Relaxed structures from a DFT study of these cases:
- F on N's site with added H near the interface of Al2O3 on GaN(0001)
- F on N's site near the interface of Al2O3 on GaN(0001)

They can include metastable forms and reference structures, such as a clean host or a free molecule. Learned potentials proposed many of the starting structures, and made any amorphous part.

A periodic cell (Al52FGa75H5N74O79, charge -1), relaxed in r2SCAN:
286
Lattice="11.4785 0 0 -0.4415 11.47 0 -0.3313 -0.3754 23.6772" pbc="T T T"
N 7.85 5.5 0.027
N 0.794 10.094 0.035
N 8.727 2.458 0.104
N 2.52 4.011 0.051
N 10.944 4.788 0.114
N 6.954 8.563 0.148
N 6.527 0.171 0.23
N 0.326 1.687 0.177
N 4.746 6.272 0.154
N 1.676 7.065 0.24
N 3.9 9.37 0.178
N 10.034 7.842 0.29
N 9.146 10.902 0.275
Ga 5.149 1.487 0.667
Ga 2.15 2.199 0.682
Ga 7.343 3.742 0.673
Ga 4.306 4.47 0.731
Ga 2.54 10.627 0.747
Ga 10.465 3.007 0.758
Ga 1.219 5.241 0.785
Ga 9.563 6.01 0.793
Ga 6.547 6.755 0.772
Ga 3.474 7.576 0.808
Ga 0.334 8.36 0.827
Ga 5.657 9.827 0.836
Ga 10.959 11.336 0.797
Ga 8.286 0.732 0.851
Ga 8.674 9.093 0.885
N 2.096 2.185 2.65
N 5.17 1.433 2.657
N 10.478 2.954 2.702
N 7.377 3.724 2.668
N 4.296 4.485 2.692
N 1.208 5.249 2.725
N 9.583 6.011 2.738
N 6.509 6.782 2.729
N 3.42 7.552 2.741
N 2.528 10.604 2.708
N 10.937 11.356 2.735
N 8.265 0.678 2.775
N 0.336 8.319 2.756
N 8.701 9.081 2.806
N 5.629 9.84 2.769
Ga 3.416 0.92 3.337
Ga 0.336 1.683 3.342
Ga 5.62 3.208 3.331
Ga 2.539 3.959 3.334
Ga 6.485 0.171 3.375
Ga 8.7 2.473 3.366
Ga 10.909 4.737 3.357
Ga 7.814 5.493 3.369
Ga 4.74 6.265 3.363
Ga 1.656 7.032 3.38
Ga 10.041 7.794 3.39
Ga 6.938 8.555 3.425
Ga 3.851 9.336 3.389
Ga 0.781 10.094 3.406
Ga 9.159 10.87 3.402
N 6.485 0.15 5.322
N 3.406 0.9 5.291
N 0.319 1.66 5.292
N 8.695 2.442 5.316
N 5.616 3.207 5.289
N 2.531 3.942 5.277
N 10.88 4.718 5.293
N 7.804 5.502 5.319
N 4.722 6.275 5.314
N 1.634 7.008 5.314
N 10.04 7.785 5.335
N 3.841 9.313 5.338
N 0.765 10.068 5.345
N 9.155 10.849 5.345
N 6.94 8.56 5.368
Ga 5.162 1.431 5.949
Ga 2.079 2.166 5.946
Ga 10.471 2.929 5.947
Ga 4.289 4.487 5.933
Ga 1.181 5.207 5.903
Ga 8.258 0.649 5.964
Ga 7.374 3.72 5.965
Ga 9.572 6.007 5.966
Ga 6.481 6.772 5.992
Ga 3.379 7.526 5.994
Ga 0.327 8.275 6.005
Ga 8.724 9.057 5.999
Ga 5.602 9.837 5.991
Ga 2.526 10.593 5.984
Ga 10.925 11.348 5.982
N 1.135 5.124 7.806
N 8.256 0.622 7.91
N 5.152 1.443 7.894
N 2.068 2.135 7.894
N 10.46 2.884 7.891
N 7.374 3.721 7.916
N 4.281 4.507 7.874
N 9.554 6.006 7.911
N 6.467 6.786 7.941
N 3.324 7.516 7.945
N 8.744 9.04 7.947
N 5.59 9.844 7.94
N 2.519 10.584 7.928
N -0.544 11.315 7.926
N 0.339 8.246 7.953
Ga 8.69 2.409 8.531
Ga 5.589 3.234 8.529
Ga 2.521 3.936 8.472
Ga 10.838 4.687 8.51
Ga 6.474 0.183 8.564
Ga 3.405 0.892 8.559
Ga 0.308 1.62 8.575
Ga 7.797 5.518 8.591
Ga 4.679 6.3 8.591
Ga 10.074 7.751 8.642
Ga 6.953 8.582 8.557
Ga 3.813 9.291 8.594
Ga 0.772 10.028 8.607
Ga 9.167 10.836 8.582
Ga 1.566 6.852 8.654
N 2.539 3.976 10.395
N 6.459 0.288 10.515
N 3.393 0.941 10.518
N 8.696 2.418 10.459
N 5.586 3.292 10.469
N 10.775 4.69 10.46
N 4.623 6.405 10.529
N 6.994 8.649 10.486
N 3.858 9.384 10.529
N 9.201 10.856 10.521
N 0.3 1.605 10.561
N 7.766 5.549 10.562
N 10.186 7.742 10.604
N 0.81 10.036 10.559
Ga 1.154 5.324 10.757
Ga 2.071 2.235 11.048
Ga 5.635 9.944 11.037
Ga 10.439 2.905 11.072
Ga 7.377 3.719 11.07
Ga 4.307 4.606 11.129
Ga 8.816 9.07 11.122
Ga 8.267 0.649 11.194
Ga 5.1 1.563 11.168
Ga 6.419 6.854 11.16
Ga 2.538 10.634 11.189
Ga 9.539 6.018 11.267
Ga -0.525 11.25 11.273
Ga 3.279 7.706 11.422
Ga 0.643 8.218 11.368
H 8.346 0.505 12.722
F 3.19 5.029 12.679
O 0.766 5.07 12.661
O 7.444 3.125 12.845
O 1.875 2.421 12.892
O 5.54 4.95 12.942
O 6.617 7.514 12.88
O 5.328 10.159 12.857
O 4.669 2.151 12.989
O 10.447 2.926 13.047
O 9.046 9.02 12.976
O -0.262 10.758 13.103
O 2.552 10.85 13.083
O 9.047 6.148 13.161
O 4.07 7.498 13.151
O 0.143 7.91 13.268
Al 0.593 3.507 13.591
Al 5.824 3.385 13.713
Al 8.174 7.682 13.71
Al 5.376 8.599 13.746
Al 0.703 6.367 13.829
Al 8.848 2.884 13.891
Al 4.28 5.844 13.873
Al 4.131 11.01 13.981
Al 10.56 9.266 14.086
Al 3.125 2.437 14.197
Al 1.139 11.149 14.291
O 2.333 5.955 14.73
O 8.727 1.352 14.8
O 4.174 3.843 14.875
H 2.17 4.983 14.915
O -0.288 5.364 14.906
Al 9.372 5.766 14.948
O 6.862 8.584 14.949
O 5.62 0.572 14.968
O 4.358 9.529 14.989
O 3.201 0.816 15.1
O 1.527 3.268 15.147
O 9.525 7.675 15.145
O 0.517 0.868 15.161
O 8.963 4.062 15.155
O 0.704 9.65 15.242
O 6.668 3.015 15.266
O 9.449 10.304 15.272
Al 10.246 0.559 15.394
O 4.743 6.517 15.526
Al 7.099 1.213 15.601
O 7.505 5.981 15.713
Al 7.95 9.638 15.96
Al 6.382 7.271 16.201
Al 7.478 4.258 16.302
Al 2.831 6.638 16.372
Al 4.577 0.965 16.462
Al 0.773 2.169 16.535
Al 4.397 4.12 16.644
O 7.235 11.096 16.56
Al 0.017 5.341 16.669
O 2.758 8.339 16.747
Al 4.171 9.326 16.682
O 10.449 1.669 16.762
O 0.954 6.833 16.756
Al 0.986 8.831 16.808
O 9.821 5.896 16.992
Al 9.54 7.655 17.071
O 6.218 1.505 17.217
O 3.885 2.496 17.188
O 7.93 8.337 17.17
O 0.299 3.783 17.445
O 5.958 4.569 17.404
O 3.19 5.247 17.423
O 5.351 8.169 17.41
O 10.748 8.889 17.423
O 4.041 10.896 17.477
O 8.553 3.877 17.762
O 1.621 1.465 18.024
Al 9.545 2.48 17.992
Al 7.159 0.378 18.076
O 1.544 9.808 18.416
O 8.553 1.181 18.701
Al 9.086 5.397 18.716
Al 3.31 2.357 18.869
O 9.665 7.225 19.049
Al 1.599 -0.006 19.08
Al 5.067 7.73 19.104
Al 10.34 9.401 19.069
Al 5.891 4.658 19.221
O -0.581 11.117 19.202
Al 0.36 3.545 19.329
Al 2.917 5.365 19.344
O 5.953 10.813 19.273
O 10.608 2.272 19.413
O 2.183 3.694 19.393
O 10.735 4.999 19.443
O 4.642 6.051 19.409
O 1.644 6.681 19.446
O 3.75 8.877 19.447
O 8.748 10.167 19.401
Al 4.13 10.714 19.387
O 3.402 0.641 19.569
Al 1.935 8.49 19.642
Al 9.92 0.562 19.669
O 4.822 3.27 19.66
O 7.548 5.215 19.715
Al -0.216 6.716 19.848
Al 7.17 9.685 19.85
O 6.518 8.11 19.951
O 0.099 8.553 20.087
O 1.583 -0.273 21.099
O 6.741 2.094 21.323
O 0.536 3.647 21.29
O 3.036 5.18 21.292
O 3.982 10.665 21.33
O 9.363 0.675 21.396
Al 5.236 2.937 21.533
O 5.798 4.786 21.506
O 2.038 8.667 21.466
O 3.417 2.296 21.568
O 8.967 3.867 21.573
Al 7.601 5.146 21.647
O 10.78 6.339 21.573
O 7.26 9.78 21.628
Al 3.144 0.482 21.672
O 8.018 6.936 21.734
O 4.829 7.666 21.728
Al 2.242 3.661 21.823
O 10.037 9.291 21.768
Al 0.48 9.616 21.766
Al 8.347 2.153 21.902
Al 10.613 4.529 21.91
Al 6.635 8.093 21.891
Al 4.474 5.916 21.973
Al 3.663 9.031 22
Al 9.622 7.553 22.145
Al 8.777 10.51 22.13
H -0.03 1.287 22.833
H 6.231 -0.239 22.887
H 1.343 6.717 22.897
N 3.08 0.511 23.645
N 5.259 2.866 23.636

A periodic cell (Al52FGa75H5N74O79, charge -1), relaxed in r2SCAN:
286
Lattice="11.4785 0 0 -0.4415 11.47 0 -0.3313 -0.3754 23.6772" pbc="T T T"
N 7.852 5.501 0.026
N 0.795 10.094 0.033
N 8.73 2.459 0.106
N 2.524 4.012 0.057
N 10.945 4.79 0.11
N 6.955 8.56 0.146
N 6.531 0.171 0.228
N 0.33 1.687 0.175
N 4.746 6.27 0.157
N 1.678 7.066 0.239
N 3.9 9.369 0.175
N 10.034 7.84 0.294
N 9.145 10.897 0.28
Ga 5.152 1.488 0.664
Ga 2.154 2.199 0.681
Ga 7.346 3.743 0.672
Ga 4.31 4.47 0.735
Ga 2.543 10.628 0.743
Ga 10.468 3.009 0.754
Ga 1.22 5.242 0.784
Ga 9.566 6.008 0.793
Ga 6.548 6.754 0.77
Ga 3.476 7.576 0.807
Ga 0.336 8.36 0.825
Ga 5.659 9.826 0.829
Ga 10.961 11.336 0.793
Ga 8.289 0.733 0.85
Ga 8.673 9.09 0.886
N 2.104 2.188 2.649
N 5.177 1.436 2.654
N 10.488 2.957 2.7
N 7.385 3.726 2.667
N 4.303 4.487 2.695
N 1.215 5.251 2.725
N 9.592 6.011 2.739
N 6.516 6.782 2.728
N 3.427 7.554 2.741
N 2.534 10.608 2.705
N 10.946 11.359 2.732
N 8.275 0.681 2.774
N 0.344 8.321 2.756
N 8.709 9.082 2.806
N 5.636 9.843 2.764
Ga 3.424 0.924 3.332
Ga 0.345 1.685 3.34
Ga 5.629 3.211 3.33
Ga 2.546 3.961 3.334
Ga 6.493 0.174 3.369
Ga 8.711 2.477 3.362
Ga 10.919 4.738 3.359
Ga 7.823 5.495 3.366
Ga 4.748 6.268 3.362
Ga 1.663 7.034 3.38
Ga 10.05 7.794 3.388
Ga 6.946 8.557 3.417
Ga 3.857 9.339 3.382
Ga 0.789 10.096 3.404
Ga 9.17 10.872 3.397
N 6.499 0.157 5.316
N 3.417 0.907 5.287
N 0.334 1.664 5.29
N 8.713 2.45 5.311
N 5.629 3.213 5.288
N 2.544 3.948 5.279
N 10.898 4.721 5.297
N 7.819 5.506 5.316
N 4.734 6.28 5.314
N 1.647 7.01 5.316
N 10.055 7.787 5.333
N 3.851 9.318 5.332
N 0.777 10.072 5.344
N 9.174 10.853 5.339
N 6.955 8.562 5.359
Ga 8.278 0.656 5.948
Ga 5.172 1.436 5.943
Ga 2.092 2.172 5.949
Ga 10.49 2.931 5.949
Ga 4.301 4.491 5.934
Ga 1.198 5.21 5.912
Ga 7.389 3.723 5.961
Ga 9.587 6.009 5.963
Ga 6.497 6.775 5.983
Ga 3.391 7.532 5.99
Ga 0.341 8.279 6.004
Ga 8.74 9.062 5.99
Ga 5.617 9.84 5.971
Ga 2.538 10.602 5.978
Ga 10.941 11.356 5.984
N 1.159 5.129 7.818
N 8.287 0.631 7.89
N 5.165 1.447 7.886
N 2.085 2.146 7.897
N 10.487 2.886 7.895
N 7.395 3.726 7.912
N 4.298 4.514 7.878
N 9.573 6.009 7.908
N 6.489 6.793 7.933
N 3.343 7.528 7.945
N 8.765 9.047 7.938
N 5.613 9.846 7.915
N 2.533 10.599 7.921
N -0.522 11.328 7.931
N 0.358 8.25 7.953
Ga 6.505 0.187 8.519
Ga 8.715 2.415 8.525
Ga 5.607 3.236 8.525
Ga 2.544 3.937 8.494
Ga 10.858 4.69 8.51
Ga 6.974 8.591 8.538
Ga 3.416 0.906 8.567
Ga 0.338 1.63 8.599
Ga 7.816 5.522 8.584
Ga 4.702 6.309 8.576
Ga 10.091 7.755 8.634
Ga 3.836 9.314 8.567
Ga 0.79 10.034 8.604
Ga 9.189 10.843 8.573
Ga 1.583 6.856 8.66
N 6.514 0.281 10.449
N 2.571 3.973 10.42
N 3.408 0.958 10.526
N 8.727 2.428 10.452
N 5.608 3.289 10.461
N 10.79 4.692 10.454
N 4.652 6.432 10.518
N 7.016 8.666 10.471
N 3.881 9.416 10.505
N 9.224 10.858 10.514
N 0.34 1.616 10.601
N 7.777 5.563 10.558
N 10.201 7.744 10.596
N 0.825 10.045 10.556
Ga 1.172 5.308 10.786
Ga 7.399 3.721 11.048
Ga 5.66 9.969 11.009
Ga 5.166 1.522 11.114
Ga 2.106 2.256 11.138
Ga 10.467 2.913 11.09
Ga 4.334 4.624 11.148
Ga 6.445 6.896 11.123
Ga 8.835 9.073 11.113
Ga 8.294 0.656 11.171
Ga 2.548 10.652 11.189
Ga 9.561 6.018 11.271
Ga 3.253 7.709 11.271
Ga -0.51 11.253 11.273
Ga 0.634 8.235 11.367
F 3.085 5.424 12.504
H 8.362 0.542 12.703
O 0.719 5.117 12.651
O 7.459 3.169 12.838
O 5.371 10.271 12.826
O 5.299 4.762 12.923
O 6.548 7.511 12.882
O 4.923 1.755 12.982
O 1.899 2.587 12.982
O 9.006 8.976 12.966
O 10.444 2.943 13.056
O -0.293 10.71 13.097
O 2.529 10.888 13.086
O 9.012 6.12 13.15
O 4.051 7.656 13.199
O 0.131 7.887 13.232
Al 5.812 3.216 13.651
Al 0.51 3.651 13.692
Al 8.136 7.641 13.709
H 3.294 7.999 13.703
Al 5.449 8.76 13.753
Al 4.602 -0.179 13.882
Al 8.848 2.868 13.881
Al 0.791 6.386 13.863
Al 4.076 5.686 13.976
Al 10.519 9.195 14.083
Al 1.096 11.065 14.277
Al 2.824 2.497 14.508
O 2.374 6.245 14.655
O 8.717 1.344 14.805
O 4.001 3.839 14.866
O -0.263 5.282 14.869
Al 9.377 5.74 14.932
O 4.317 9.601 14.923
O 6.86 8.593 14.954
O 5.669 0.517 15.098
O 3.231 0.862 15.133
O 9.555 7.642 15.123
O 0.5 0.75 15.223
O 8.953 4.034 15.157
O 0.691 9.57 15.22
O 6.606 3.011 15.258
O 1.326 3.172 15.282
O 9.413 10.254 15.258
Al 10.212 0.499 15.41
O 4.789 6.384 15.509
Al 7.122 1.223 15.669
O 7.518 5.975 15.66
Al 7.931 9.629 16.009
Al 6.34 7.213 16.158
Al 7.46 4.254 16.282
Al 2.685 6.611 16.347
Al 4.603 0.971 16.508
Al 0.674 2.076 16.616
Al 4.372 4.187 16.621
Al 4.136 9.336 16.617
O 7.294 11.116 16.633
Al 0.003 5.262 16.651
O 2.732 8.321 16.744
O 10.388 1.577 16.811
O 0.881 6.791 16.776
Al 0.968 8.826 16.818
O 9.816 5.863 16.966
Al 9.554 7.628 17.058
O 3.89 2.53 17.183
O 7.937 8.297 17.166
O 6.24 1.532 17.282
O 5.329 8.168 17.349
O 5.952 4.591 17.39
O 3.143 5.261 17.423
O 10.734 8.893 17.418
O 0.175 3.721 17.504
O 4.032 10.882 17.484
O 8.533 3.864 17.756
O 1.614 1.442 18.046
Al 9.553 2.491 18.03
Al 7.175 0.398 18.138
O 1.535 9.8 18.42
Al 9.076 5.384 18.709
O 8.544 1.216 18.78
Al 3.31 2.365 18.866
O 9.669 7.204 19.024
Al 5.057 7.727 19.049
Al 1.597 -0.02 19.107
Al 10.329 9.396 19.066
Al 5.885 4.66 19.209
O -0.586 11.105 19.221
Al 2.907 5.367 19.337
O 5.946 10.806 19.289
Al 0.345 3.54 19.372
O 2.169 3.694 19.384
O 4.635 6.05 19.389
O 1.629 6.674 19.449
O 3.744 8.862 19.445
O 8.737 10.161 19.394
Al 4.125 10.7 19.381
O 10.617 2.25 19.456
O 10.704 4.984 19.49
O 3.409 0.643 19.571
Al 1.93 8.479 19.642
Al 9.921 0.555 19.694
O 4.818 3.273 19.659
O 7.542 5.208 19.712
Al -0.226 6.708 19.849
Al 7.162 9.669 19.846
O 6.496 8.099 19.93
O 0.087 8.547 20.084
O 1.589 -0.279 21.099
O 6.735 2.088 21.329
O 0.541 3.65 21.306
O 3.036 5.178 21.288
O 3.977 10.656 21.327
O 9.361 0.662 21.417
Al 5.235 2.939 21.531
O 5.795 4.786 21.509
O 2.032 8.659 21.465
O 3.417 2.298 21.569
O 8.961 3.863 21.576
Al 7.598 5.142 21.643
O 10.781 6.348 21.581
O 7.258 9.761 21.623
Al 3.152 0.481 21.668
O 8.016 6.933 21.726
O 4.827 7.66 21.736
Al 2.247 3.663 21.833
O 10.033 9.287 21.77
Al 0.476 9.61 21.764
Al 8.344 2.147 21.902
Al 10.606 4.536 21.902
Al 6.626 8.082 21.885
Al 4.472 5.913 21.975
Al 3.66 9.023 21.994
Al 8.769 10.498 22.138
Al 9.617 7.553 22.15
H -0.027 1.287 22.832
H 6.235 -0.237 22.884
H 1.344 6.718 22.897
N 3.084 0.511 23.642
N 5.261 2.868 23.638

A periodic cell (Al52FGa75H4N74O79, charge -1, net moment 1 μB), relaxed in HSE06:
285
Lattice="11.4785 0 0 -0.4415 11.47 0 -0.3313 -0.3754 23.6772" pbc="T T T"
N 7.854 5.498 0.04
N 0.794 10.087 0.042
N 8.734 2.455 0.116
N 2.525 4.008 0.053
N 10.948 4.784 0.112
N 6.532 0.17 0.234
N 0.33 1.686 0.186
N 4.743 6.268 0.171
N 6.956 8.557 0.153
N 3.899 9.363 0.179
N 1.678 7.063 0.252
N 10.035 7.835 0.3
N 9.147 10.895 0.279
Ga 5.152 1.483 0.666
Ga 2.154 2.199 0.682
Ga 7.347 3.739 0.671
Ga 4.304 4.469 0.74
Ga 2.542 10.625 0.74
Ga 10.471 3.009 0.762
Ga 1.221 5.239 0.784
Ga 9.57 6.002 0.795
Ga 6.549 6.751 0.771
Ga 3.474 7.574 0.816
Ga 0.336 8.356 0.833
Ga 5.658 9.825 0.827
Ga 10.961 11.335 0.794
Ga 8.292 0.73 0.851
Ga 8.676 9.088 0.884
N 5.177 1.441 2.658
N 2.105 2.197 2.655
N 10.492 2.966 2.71
N 7.386 3.729 2.67
N 4.301 4.491 2.703
N 1.219 5.257 2.729
N 9.599 6.014 2.745
N 6.519 6.787 2.732
N 2.535 10.615 2.706
N 10.947 11.367 2.735
N 8.278 0.688 2.776
N 3.428 7.56 2.751
N 0.345 8.326 2.765
N 8.713 9.089 2.806
N 5.637 9.85 2.764
Ga 3.423 0.932 3.333
Ga 0.346 1.693 3.345
Ga 5.63 3.216 3.328
Ga 2.544 3.97 3.344
Ga 6.496 0.181 3.367
Ga 8.714 2.483 3.363
Ga 10.928 4.745 3.37
Ga 7.828 5.498 3.36
Ga 4.751 6.273 3.361
Ga 1.664 7.038 3.385
Ga 10.05 7.8 3.388
Ga 6.948 8.565 3.409
Ga 3.859 9.348 3.379
Ga 0.789 10.105 3.403
Ga 9.172 10.88 3.396
N 6.504 0.173 5.315
N 3.415 0.924 5.289
N 0.336 1.68 5.298
N 8.72 2.465 5.315
N 5.631 3.224 5.287
N 2.538 3.967 5.295
N 10.915 4.737 5.315
N 7.829 5.514 5.31
N 4.741 6.29 5.316
N 1.651 7.026 5.328
N 10.056 7.801 5.337
N 3.854 9.336 5.33
N 0.776 10.089 5.346
N 9.176 10.87 5.339
N 6.959 8.58 5.351
Ga 5.173 1.449 5.94
Ga 4.303 4.5 5.931
Ga 1.206 5.235 5.944
Ga 11.382 -0.096 5.986
Ga 8.281 0.673 5.951
Ga 2.092 2.189 5.958
Ga 10.493 2.948 5.959
Ga 7.391 3.735 5.956
Ga 9.593 6.019 5.961
Ga 6.512 6.79 5.965
Ga 3.402 7.55 5.979
Ga 0.341 8.299 5.999
Ga 8.74 9.081 5.981
Ga 5.622 9.857 5.963
Ga 2.538 10.618 5.973
N -0.082 -0.113 7.936
N 8.291 0.659 7.895
N 5.162 1.461 7.881
N 2.083 2.176 7.91
N 10.494 2.921 7.909
N 7.395 3.742 7.905
N 4.3 4.524 7.872
N 1.18 5.19 7.878
N 9.583 6.021 7.905
N 6.516 6.815 7.909
N 3.368 7.551 7.94
N 8.764 9.078 7.929
N 5.617 9.869 7.906
N 2.53 10.618 7.915
N 0.353 8.28 7.955
Ga 6.505 0.209 8.516
Ga 8.718 2.445 8.533
Ga 5.612 3.246 8.519
Ga 2.553 3.959 8.514
Ga 10.87 4.72 8.536
Ga 4.74 6.316 8.535
Ga 6.975 8.615 8.527
Ga 3.413 0.924 8.569
Ga 0.334 1.656 8.614
Ga 7.825 5.533 8.575
Ga 1.616 6.942 8.642
Ga 10.071 7.775 8.608
Ga 3.843 9.345 8.553
Ga 0.788 10.068 8.604
Ga 9.19 10.869 8.58
N 6.508 0.304 10.441
N 5.598 3.295 10.447
N 3.396 0.95 10.519
N 8.72 2.465 10.462
N 2.578 3.975 10.453
N 10.814 4.718 10.478
N 7.798 5.56 10.543
N 4.749 6.406 10.453
N 7.011 8.697 10.459
N 3.882 9.439 10.485
N 9.222 10.886 10.526
N 0.328 1.637 10.611
N 10.14 7.756 10.56
N 0.811 10.049 10.554
Ga 1.187 5.252 10.899
Ga 5.663 9.999 11.015
Ga 5.151 1.534 11.127
Ga 10.454 2.932 11.131
Ga 7.373 3.734 11.061
Ga 4.331 4.624 11.111
Ga 6.505 6.913 11.104
Ga 8.816 9.103 11.114
Ga 8.285 0.689 11.162
Ga 2.104 2.234 11.161
Ga 2.536 10.643 11.204
Ga 9.556 6.023 11.273
Ga 3.492 7.709 11.268
Ga 0.508 8.219 11.26
Ga -0.508 11.27 11.297
F 2.855 5.952 12.208
H 8.327 0.626 12.701
O 0.734 4.99 12.711
O 5.418 10.281 12.829
O 7.32 3.295 12.865
O 4.915 4.759 12.946
O 6.645 7.476 12.867
O 4.859 1.766 12.96
O 1.861 2.498 13.004
O 4.15 7.749 13.018
O 9.074 8.973 12.953
O 10.368 2.932 13.082
O -0.247 10.715 13.105
O 2.549 10.862 13.078
O 9.066 6.118 13.15
O 0.194 7.837 13.157
Al 0.474 3.559 13.747
Al 8.199 7.649 13.709
Al 5.442 8.734 13.726
Al 5.615 3.243 13.751
Al 4.024 6.135 13.775
Al 0.818 6.333 13.846
Al 8.718 2.892 13.902
Al 4.167 11.205 13.895
Al 10.582 9.204 14.075
Al 1.142 11.064 14.33
Al 2.812 2.373 14.512
O 2.404 6.158 14.609
O 8.687 1.333 14.791
O -0.243 5.266 14.886
Al 9.412 5.732 14.936
O 6.896 8.592 14.921
O 4.391 9.62 14.94
O 4.136 3.475 14.975
O 5.595 0.58 15.085
O 9.584 7.627 15.114
O 3.127 0.722 15.167
O 6.69 3.001 15.235
O 8.962 4.05 15.168
O 0.685 9.531 15.211
O 9.424 10.256 15.247
O 0.476 0.726 15.251
O 1.343 3.114 15.303
Al 10.19 0.509 15.399
O 4.768 6.549 15.396
Al 7.086 1.221 15.653
O 7.514 5.979 15.703
Al 7.941 9.635 15.98
Al 6.339 7.242 16.113
Al 7.466 4.255 16.285
Al 2.786 6.583 16.28
Al 4.563 0.92 16.532
Al 0.661 2.048 16.649
Al 4.16 9.306 16.61
O 7.255 11.103 16.593
Al 4.346 4.007 16.67
Al 0.037 5.259 16.659
O 0.948 6.767 16.731
O 2.761 8.293 16.726
O 10.361 1.592 16.8
Al 0.991 8.756 16.802
O 9.848 5.863 16.979
Al 9.556 7.621 17.04
O 7.965 8.327 17.152
O 6.216 1.508 17.272
O 3.84 2.41 17.296
O 5.923 4.524 17.371
O 3.183 5.213 17.378
O 5.355 8.149 17.358
O 10.765 8.843 17.43
O 0.2 3.721 17.514
O 4.036 10.838 17.5
O 8.53 3.867 17.765
Al 9.518 2.471 18.034
Al 7.152 0.365 18.11
O 1.547 1.423 18.117
O 1.541 9.767 18.43
Al 9.083 5.377 18.715
O 8.526 1.173 18.76
Al 3.312 2.331 18.978
O 9.666 7.187 19.042
Al 1.579 -0.061 19.124
Al 5.065 7.708 19.051
Al 10.326 9.355 19.069
Al 5.885 4.643 19.188
O -0.6 11.065 19.24
Al 2.912 5.353 19.316
O 5.941 10.783 19.286
Al 0.339 3.507 19.366
O 2.171 3.688 19.407
O 4.638 6.03 19.373
O 1.625 6.651 19.437
O 8.736 10.132 19.408
Al 4.118 10.659 19.385
O 10.581 2.237 19.453
O 10.7 4.962 19.509
O 3.746 8.828 19.461
O 3.398 0.595 19.598
Al 1.927 8.454 19.648
Al 9.905 0.526 19.686
O 4.83 3.268 19.688
O 7.532 5.194 19.712
Al -0.229 6.687 19.858
O 6.491 8.088 19.946
Al 7.158 9.656 19.854
O 0.086 8.52 20.1
O 1.582 -0.306 21.112
O 0.535 3.622 21.309
O 3.041 5.171 21.29
O 3.977 10.63 21.337
O 9.349 0.65 21.414
O 6.736 2.091 21.355
O 3.407 2.281 21.545
Al 5.242 2.945 21.55
O 5.796 4.785 21.537
O 2.028 8.634 21.472
O 8.956 3.857 21.588
Al 7.594 5.132 21.646
O 10.78 6.333 21.591
O 7.258 9.748 21.63
Al 3.148 0.454 21.664
O 8.015 6.921 21.736
Al 2.244 3.658 21.821
O 4.828 7.643 21.75
O 10.035 9.271 21.783
Al 0.473 9.588 21.768
Al 8.346 2.14 21.911
Al 10.605 4.522 21.895
Al 6.626 8.07 21.891
Al 4.47 5.902 21.988
Al 3.655 9.001 21.995
Al 8.77 10.484 22.133
Al 9.617 7.538 22.155
H -0.028 1.29 22.845
H 6.235 -0.24 22.892
H 1.344 6.72 22.912
N 3.084 0.51 23.645
N 5.255 2.865 23.649
